compound; symmetry; theory; result
Bi2MnEr6; P-62m; DFT (r2SCAN); "modulus of elasticity in shear 35 GPa; E-modulus 87 GPa"
NbSrO4; P-1; hybrid DFT (HSE06); calculated min. direct gap 4.68 eV